{"compound": "zinc-blende InP", "space_group": "F-43m", "system": "P on In's site next to a vacancy of In, charge 0, spin 1/2, about Cs symmetry, nucleus: P with 3 In at 2.51 to 2.53 Å, 3.92 Å from the atom with the most spin, mean of 2 alike", "method": "PBEsol on HSE06 geometries", "remark": "a lower, rearranged state exists; the isotropic part lacks core polarization; in a test radical the isotropic part was over 25% off the all-electron value", "isotropic ³¹P hyperfine coupling constant [MHz]": 87.0, "anisotropic part of the ³¹P hyperfine tensor, (A∥ − a_iso)/2 [MHz]": 11.3}
{"compound": "zinc-blende GaP", "space_group": "F-43m", "system": "Mg on Ga's site next to a vacancy of P, charge +1, spin 1/2, about C3v symmetry, nucleus: P with 4 Ga at 2.36 to 2.37 Å, 5.78 Å from the atom with the most spin, mean of 3 alike", "method": "PBEsol on HSE06 geometries", "remark": "this charge is never the stable one; the isotropic part lacks core polarization; in a test radical the isotropic part was over 25% off the all-electron value", "isotropic ³¹P hyperfine coupling constant [MHz]": 8.98, "anisotropic part of the ³¹P hyperfine tensor, (A∥ − a_iso)/2 [MHz]": 3.37}